DFT results

Ti2Sn2O7 (C2/m)
functional: r2SCAN
calculated bandgap energy: 0.99 eV

Nb3Mo3AlSn (R3, No. 146)
functional: optB86b-vdW
atomic volume: 16.9 Å³/atom

MgSnZn2Te4 (I-4)
functional: r2SCAN+rVV10+SOC
atomic volume: 33.2 Å³/atom

hexagonal MoP, (11-20) biaxial strain, ε = +1%
functional: PBEsol
room-temperature resistivity: 10.7 uOhm cm

Na3TaS4 (P-43m, No. 215)
functional: r2SCAN
atomic volume: 40.9 Å³/atom

Ra2ZnSeO6 (Fm-3m), on the lattice of Ra2ZnTeO6
functional: PBEsol
remark: without LO-TO splitting
ω_max(Γ): 530 cm^-1

NiAs-type TiSe, (11-20) plane strained biaxially by +2%, remaining dimensions unchanged
functional: PET-MAD-S 1.6 (machine-learned potential)
E_strain: 11.76 meV atom⁻¹
average in-plane stress (tensile positive): 5.313 GPa

ZnSiO3 (R32, No. 155)
functional: PBEsol
ΔE_f: -2.15 eV atom⁻¹
experiment: ZnSiO3 (phase not stated): formation enthalpy = -1260 kJ/mol (298 K)

V2IrC (R-3m)
functional: r2SCAN
ΔE_f: -0.63 eV atom⁻¹

Rb2InScS4 (P2/m)
functional: MACE-MPA-0 (machine-learned potential)
Voigt–Reuss–Hill shear modulus: 22.65 GPa
isotropic Young's modulus in the Voigt–Reuss–Hill (VRH) scheme: 57.83 GPa
Poisson's ratio (Voigt–Reuss–Hill average): 0.277
polycrystalline P-wave velocity: 4.425 km s⁻¹
polycrystalline shear wave velocity: 2.459 km s⁻¹
Debye temperature from elastic constants: 277.2 K

KSr2O6I (R-3, No. 148)
functional: MN15
calculated bandgap energy: 6.51 eV

Sc2ZrCu3 (P4/mmm, No. 123)
functional: vdW-DF-C09
D(E) averaged from about 0.2 eV below to about 0.2 eV above E_F: 0.950 states/eV per atom

In4P2AsSb (P-4m2, No. 115)
functional: PBE0
calculated bandgap energy: 1.23 eV

In2SeS (P3m1)
functional: LDA
atomic volume: 26.2 Å³/atom

ordered In0.4Al0.6Sb (I-4m2, No. 119)
functional: LDA
remark: without LO-TO splitting
ω_max(Γ): 325 cm^-1

SnZrCl6 (R-3, No. 148)
functional: SOGGA
C33: 30.21 GPa
C44: 15.92 GPa
Poisson's ratio (Voigt–Reuss–Hill average): 0.233
polycrystalline P-wave velocity: 2.974 km s⁻¹
polycrystalline shear wave velocity: 1.755 km s⁻¹
Debye temperature from elastic constants: 192.9 K